Crystal  Symmetry  Case  Theory  Remark  Result
wurtzite GaN  P63mc  Fe on Ga's site next to interstitial N, net spin 3 μB at charge +1 and 4 μB at charge 0, in a metastable form at charge +1  DD-r2SCAN  may be a broken-symmetry spin state  ΔQ in the one-dimensional configuration coordinate diagram (+1/0) 1.46 amu^½ Å; maximum atomic displacement between charge states +1 and 0 0.08 angstrom
4H-SiC  No. 186  silicon-site germanium complexed with a silicon-on-carbon antisite, at the h site of Si and the k site of C, spin moment 1 μB in charge state +1 and 0 μB in charge state 0  HISS  the same atoms are lower as another defect  ΔQ in the one-dimensional configuration coordinate diagram (+1/0) 0.81 amu^½ Å; maximum atomic displacement between charge states +1 and 0 0.06 angstrom
monoclinic HfO2  P21/c  Al on Hf's site next to a vacancy of O, on the O site with 3 Hf neighbours at a mean 2.08 Å, net spin 1 μB at charge +2 and 0 μB at charge +1, in a metastable form at charge +1  hybrid DFT (HSE06)  -  ΔQ in the one-dimensional configuration coordinate diagram (+2/+1) 5.08 amu^½ Å; maximum atomic displacement between charge states +2 and +1 0.50 angstrom
α-Al2O3  No. 167  oxygen-site arsenic, total spin moment of 0 μB in the +5 charge state and 1 μB in the +4 charge state  HISS  it has rearranged away from the named sites; an unsure charge correction  ΔQ in the one-dimensional configuration coordinate diagram (+5/+4) 1.56 amu^½ Å; maximum atomic displacement between charge states +5 and +4 0.14 angstrom
Si-I  -  indium on a lattice site complexed with platinum on a lattice site, total spin moment of 1 μB in the 0 charge state and 0 μB in the -1 charge state  hybrid DFT (HSE06)  -  ΔQ in the one-dimensional configuration coordinate diagram (0/-1) 2.94 amu^½ Å; maximum atomic displacement between charge states 0 and -1 0.15 angstrom